r²SCAN with HSE06 band edges gives F on C's site in 4H-SiC [P63mc] (on the 2b site with 4 Si neighbours at a mean 1.88 Å, in the growth that favours it most, with chemical potentials relative to the elements of -4.24 eV for F and -0.59 eV for C) (remark: not checked against measurements) a formation energy (charge +2, Fermi level at VBM) of 1.91 eV, a formation energy (charge +1, Fermi level at VBM) of 3.23 eV, a formation energy (charge 0, Fermi level at VBM) of 5.98 eV, a formation energy (charge -1, Fermi level at VBM) of 9.04 eV and a defect formation energy E^f for a mid-gap Fermi level of 4.80 eV.